{"compound": "Al2Ti", "space_group": "Cmmm", "system": "Ti content 0.2 at.% above stoichiometry, b axis longer than a", "method": "r²SCAN + transition-state theory with r²SCAN vibrations", "remark": "this method missed its lab check on diffusion in compounds; a lower path may exist", "Arrhenius activation energy at 300 °C of the net-transport (not tracer) diffusivity of Al (along c) [eV]": 2.53, "log10 of the net-transport (not tracer) diffusivity of Al in cm²/s at 100 °C (along c)": -36.6, "log10 of the net-transport (not tracer) diffusivity of Al in cm²/s at 300 °C (along c)": -24.7, "log10 of the net-transport (not tracer) diffusivity of Al in cm²/s at 400 °C (along c)": -21.4, "prefactor of the net-transport (not tracer) diffusivity of Al (along c) [cm²/s]": 0.004, "activation volume of the net-transport (not tracer) diffusivity of Al (along c) [atomic volumes]": 0.85}
{"compound": "Ni5Al3", "space_group": "Cmmm", "system": "0.2 at.% excess Ni, with the a axis shorter than b", "method": "PBEsol + transition-state theory with r²SCAN vibrations", "remark": "the same calculation in r2SCAN missed its lab check on diffusion in compounds; a lower path may exist", "Arrhenius activation energy at 300 °C of the net-transport (not tracer) diffusivity of Al (along b) [eV]": 3.38, "log10 of the net-transport (not tracer) diffusivity of Al in cm²/s at 100 °C (along b)": -46.8, "log10 of the net-transport (not tracer) diffusivity of Al in cm²/s at 300 °C (along b)": -30.9, "log10 of the net-transport (not tracer) diffusivity of Al in cm²/s at 400 °C (along b)": -26.5}
{"compound": "Cu3Al", "space_group": "Pmmn", "system": "ideal stoichiometry, b axis longer than a axis", "method": "PBEsol + transition-state theory with r²SCAN vibrations", "remark": "the same calculation in r2SCAN missed its lab check on diffusion in compounds; leaves out a mechanism that could be faster; a lower path may exist", "Arrhenius activation energy at 300 °C of the net-transport (not tracer) diffusivity of Al (along b) [eV]": 2.16, "log10 of the net-transport (not tracer) diffusivity of Al in cm²/s at 100 °C (along b)": -30.6, "log10 of the net-transport (not tracer) diffusivity of Al in cm²/s at 300 °C (along b)": -20.4, "log10 of the net-transport (not tracer) diffusivity of Al in cm²/s at 400 °C (along b)": -17.6}
{"compound": "Re2Al", "space_group": "I4/mmm", "system": "Al-rich by 0.2 at.%", "method": "RPBE + transition-state theory with r²SCAN vibrations", "remark": "the same calculation in r2SCAN missed its lab check on diffusion in compounds; a lower path may exist", "Arrhenius activation energy at 300 °C of the net-transport (not tracer) diffusivity of Al (in the basal plane) [eV]": 3.28, "log10 of the net-transport (not tracer) diffusivity of Al in cm²/s at 100 °C (in the basal plane)": -47.9, "log10 of the net-transport (not tracer) diffusivity of Al in cm²/s at 300 °C (in the basal plane)": -32.5, "log10 of the net-transport (not tracer) diffusivity of Al in cm²/s at 400 °C (in the basal plane)": -28.2}